{"formula": "Ti(CH3CH(CH3)O)2(NH2) adsorbed on N/Ti-terminated TiN(100)", "xc": "rev-vdW-DF2", "nearest-neighbour Ti_ads–N_surf distance [Å]": 1.92, "minimum Ti-Ti bond length between adsorbate and surface [Å]": 2.72, "nearest-neighbour O_ads–Ti_surf distance [Å]": 2.13, "nearest-neighbour N_ads–Ti_surf distance [Å]": 2.27, "C-C bond length of the adsorbed species [Å]": 1.52, "largest Ti-O bond length inside the adsorbate [Å]": 1.93}